Computed values

Within PBE, a neutral V_Si center (site 3 of 4) in Ge3Si7 (C2, #5) (30-atom supercell, Ge-rich conditions) is found to have a ΔE_f of 3.2 eV.

Within PBEsol, a neutral Sc_In center in ScInO3 (R32, #155) (40-atom supercell, referenced to the pure elements) is found to have a ΔE_f of -5.0 eV.

Within RPBE, a neutral Ti_Sb center in Ti4InC2Sb (P-6m2, #187) (32-atom supercell, referenced to the pure elements) (remark: doubtful: it includes the strain energy of another functional's geometry) is found to have a ΔE_f of 0.5 eV.

Within PBE, a neutral Zn vacancy (site 2 of 2) in CdZn2Te3 (P3m1) (24-atom cell, from the pure elements) is found to have a ΔE_f of 2.2 eV.

A neutral V_Si center in Ti5Si3 (P6_3/mcm, #193) (32-atom supercell, Si-rich conditions) was studied in PBEsol, where its ΔE_f equals 4.2 eV.

Within MACE-MPA-0 (machine-learned potential), a neutral Sb vacancy in half-Heusler ScNiSb (F-43m) (48-atom cell, from the pure elements) is found to have a ΔE_f of 4.5 eV.

A neutral V_La center in LaTh3Zn2 (Fmm2, #42) (24-atom supercell, referenced to the pure elements) was studied in r²SCAN+D3(BJ), where its ΔE_f equals 2.6 eV.

Within SevenNet-0+D3(BJ) (machine-learned potential), a neutral V_Ti center in Rb4TiSe4 (P-43m, #215) (36-atom supercell, referenced to the pure elements) is found to have a ΔE_f of 5.6 eV.

Within SevenNet-0+D3(BJ) (machine-learned potential), a neutral O vacancy (site 2 of 8) in HfSnO4 (Cm) (36-atom cell, from the pure elements) is found to have a ΔE_f of 5.6 eV.

A neutral Si vacancy (10-fold site) in HfTa2Si6 (C222) (36-atom cell, from the pure elements) was studied in r²SCAN, where its ΔE_f equals 2.6 eV.

A neutral O vacancy (next to 2 Nb) in Sr2NbTiO6 (P4/mmm) (30-atom cell, from the pure elements) was studied in MACE-MPA-0 (machine-learned potential), where its ΔE_f equals 5.9 eV.

A neutral S_i center in Zr2CS MAX phase (32-atom supercell, referenced to the pure elements) was studied in PBE, where its ΔE_f equals 5.1 eV.

Within PBE, a neutral V_Hg center in CdHgSSe (R3m, #160) (28-atom supercell, referenced to the pure elements) is found to have a ΔE_f of 2.5 eV.

Within PBE+D3(BJ), a neutral Se vacancy (site 4 of 4) in Hf3ZrSe8 (P2/m) (24-atom cell, from the pure elements) is found to have a ΔE_f of 3.8 eV.

A neutral As_Sb center in Al2AsSb (R3m, #160) (28-atom supercell, referenced to the pure elements) was studied in PBE, where its ΔE_f equals -0.7 eV.

Within PBEsol, a neutral V_Hf center (site 3 of 3) in Hf2TaNbC4 (C2/m, #12) (32-atom supercell, referenced to the pure elements) (remark: doubtful: it includes the strain energy of another functional's geometry) is found to have a ΔE_f of 7.1 eV.

A neutral V_Mg center in cubic perovskite KMgF3 (40-atom supercell, referenced to the pure elements) was studied in r²SCAN, where its ΔE_f equals 14.2 eV.

A neutral Te vacancy (site 3 of 4) in WMoSe2Te2 (P3m1) (36-atom cell, from the pure elements) was studied in rev-vdW-DF2, where its ΔE_f equals 2.1 eV.

Within PET-OMAD-S (machine-learned potential), a neutral As_Ga center in La2GaAl2As (Imm2, #44) (30-atom supercell, referenced to the pure elements) is found to have a ΔE_f of -0.5 eV.

A neutral V_Sn center (4-fold site) in ZrTiPt2Sn2 (R3m, #160) (24-atom supercell, referenced to the pure elements) was studied in PBEsol (remark: doubtful: it includes the strain energy of another functional's geometry), where its ΔE_f equals 4.5 eV.

A neutral V_O center in a sheet of H2MnO2 (35-atom supercell, referenced to the pure elements) was studied in RPBE (remark: not the ground state), where its ΔE_f equals 3.3 eV.

Within SevenNet-0 (machine-learned potential), a neutral V_Nb center in TaNbC2 (Pmm2, #25) (32-atom supercell, referenced to the pure elements) is found to have a ΔE_f of 3.3 eV.

A neutral Ge_Sn center in SnGe3 (P6_3mc, #186) (32-atom supercell, Sn-rich conditions) was studied in PBE, where its ΔE_f equals -0.1 eV.

A neutral V_Sc center in ScGaO3 (R3c, #161) (40-atom supercell, referenced to the pure elements) was studied in PBEsol, where its ΔE_f equals 13.6 eV.